Simulation summary

Within HISS, Co2FeGa (space group P4/mmm) is found to have a density of states within about 0.4 eV of the Fermi energy of 0.297 states/eV per atom, a spin polarisation in the vicinity of the Fermi level of -29.93 % and a maximum spin magnetic moment on a single atom of 3.276 Bohr magnetons.

Within LDA, A15 Cr3Ge (biaxial ε∥ = -3%, (111) plane) is found to have a density of states within about 0.2 eV of the Fermi energy of 0.734 states/eV per atom.

Mg2ZrS3O (space group Cm) was studied in HSE06, where its cell volume per atom equals 21 Å³ per atom.

Within HSE06, the Mg-Ru-Ga compound Mg2RuGa (space group P6_3/mmc, #194) is found to have a density of states within about 0.2 eV of the Fermi energy of 0.483 states/eV per atom.

beryllium lithium vanadium oxide (BeLiVO4) (space group I-4, #82) (+2.25% biaxial strain in (100), no Poisson relaxation) was studied in PBEsol (remark: without LO-TO splitting), where its top zone-centre optical mode equals 869 cm^-1.

Within MACE-MPA-0 (machine-learned potential), scandium gallium nitride (Sc5GaN6) (space group P2/m, #10) is found to have a cell volume per atom of 11 Å³ per atom.

Within HSE06, the Ba-Pd-Ga compound Ba2PdGa (space group R3m, #160) is found to have a cell volume per atom of 39 Å³ per atom.

Al2B3N5 (space group R3m, #160) was studied in DD-RSH-CAM, where its calculated minimum direct energy gap equals 6.104 eV.

Within PBEsol, scandium calcium bismuth oxide (ScCa2BiO6) (space group R3, #146) is found to have a calculated band gap of 2.3 eV.

Within LDA, TaTiCN (space group Pmm2) is found to have a formation enthalpy of -0.9 eV atom⁻¹.

Within r²SCAN, ordered Ti0.5Zr0.5C (space group R-3m, #166) is found to have a density ρ of 5.828 g cm⁻³, a ⟨dNN⟩ of 2.242 Å, a cell parameter a of 3.209 Å, a lattice parameter c of 15.63 Å and an average distance from the Zr site to its 6 nearest neighbors of 2.313 Å.

Within PBEsol, Li10N3Br (space group P-6m2, #187) (biaxial ε∥ = -1%, (0001) plane) is found to have a cell volume per atom of 13 Å³ per atom.

As measured, unstrained AlP (F-43m) has a band gap of 2.45 eV (300 K, indirect). Within r2SCAN50, wurtzite AlP (space group P63mc) (-0.8% biaxial strain in the (0001) plane) is found to have a calculated band gap of 4.9 eV.

the Ag-Cu-Pt compound AgCu2Pt (space group P-6m2, #187) was studied in mBEEF, where its cell volume per atom equals 14 Å³ per atom.

Within r2SCAN+rVV10, Sc2Ni2Pb (space group Immm) is found to have a cell volume per atom of 17 Å³ per atom.

YInO3 (space group Pnma) (+1.5% shear strain between [001] and [010]) was studied in HISS, where its calculated minimum direct energy gap equals 5.188 eV.